Simulation summary

compound & symmetry & case & functional & remark & result \\
\hline
hexagonal WC & P$\bar{6}$m2 & Ni impurity, rich limits set by the pure elements or spontaneous vacancies, ignoring other compounds & optB86b-vdW on r2SCAN geometries & the same calculation in r2SCAN missed its lab check & activation energy for W-vacancy-mediated diffusion at equilibrium under W-rich conditions, referenced to the most stable site 9.45 eV; equilibrium E$_{a}$ for C-vacancy-assisted diffusion from the ground-state site, W-rich 5.80 eV; equilibrium E$_{a}$ for W-vacancy-assisted diffusion from the ground-state site, C-rich 8.96 eV; activation energy for C-vacancy-mediated diffusion at equilibrium under C-rich conditions, referenced to the most stable site 7.27 eV \\
trigonal W$_{2}$C & P$\bar{3}$1m & Ru impurity, rich limits set by the pure elements or spontaneous vacancies, ignoring other compounds & optB86b-vdW on r2SCAN geometries & the same calculation in r2SCAN missed its lab check & activation energy for W-vacancy-mediated diffusion at equilibrium under W-rich conditions, referenced to the most stable site 4.22 eV; equilibrium E$_{a}$ for W-vacancy-assisted diffusion from the ground-state site, C-rich 4.14 eV \\